First-principles data

Ta2SSe3 (Pm), sheet, 1 layer by PBE+D3(BJ) (remark: doubtful) -> electron work function 5.53 eV
SnGeSiN₄ (P2₁/m, monoclinic), neutral vacant Ge site, 28-atom cell by vdW-DF -> calculated widest DOS gap near the Fermi level E_F 1.201 eV, calculated HOMO-LUMO gap 0.000 eV
Y3As2P (Immm) by MACE-MPA-0 (machine-learned potential) -> G_VRH 53.03 GPa, VRH-averaged elastic modulus E 130.4 GPa, maximum phonon frequency at Γ (simulation cell) 254.1 cm-1, mixing enthalpy with respect to Fm3̄m YAs and Fm3̄m YP 4.524 meV/atom, polycrystalline Poisson's ratio ν (Hill average) 0.230, longitudinal wave speed c_L in a polycrystal 5.435 km/s
ordered Zr₀.₂₅Hf₀.₇₅O₂(1 0 0) surface (Cmmm, orthorhombic), 10.3 Å film by HSE06@PBE -> calculated E_g (direct) 4.667 eV
Ca4SnPbO8 (P2/m) by PBE -> polycrystalline transverse sound velocity 3.289 km/s, Debye temperature (elastic) 453.9 K
Ca₃Au₃PSb₂ (P6̄, hexagonal) by LDA -> DOS within ~0.4 eV of E_F 0.124 states/eV per atom
BiSbSeTe2 (C2/m), sheet, 3 layers by PBE+D3(BJ) -> ionization energy 4.84 eV
CuPt-ordered In2SbAs (R3m), (11-20) surface, 9.1 Å film by PBE -> specific surface energy 0.35 J/m²
IrO2 (P42/mnm), (100) surface, 6.7 Å film by PBEsol -> electron work function 6.26 eV
ordered In₀.₅Ga₀.₅AlO₃ (R3, rhombohedral), substitutional Zn impurity at the Ga site, 1 in 4 by PBE -> total magnetization of the cell 0.999 μB, maximum local spin moment 0.083 μB
Ge3Si5 (Amm2), neutral Cu interstitial, under +1% of biaxial strain in the (100) plane ({110} on the underlying cubic axes), 32-atom cell by PBEsol -> largest host-atom relaxation distance 0.081 Å
NbTa (Cmmm), (100) surface, 9.8 Å film by PBE -> DOS within ~0.2 eV of E_F 0.893 states/eV per atom